Q: What does PBE give for the (100) surface plane of tetragonal NaLaTi2O6 (space group I-42m) (film 10.9 angstroms in thickness)?
A: The electron affinity χ is 3.82 eV.